Calculated properties

| Crystal | Case | Theory | Largest C–Fe–H bond angle [°] |
|---|---|---|---|
| gaseous FeH(CO)4⁺ | singlet, cation of: tetracarbonylhydridoiron | ωB97X-D3(BJ) | 179 |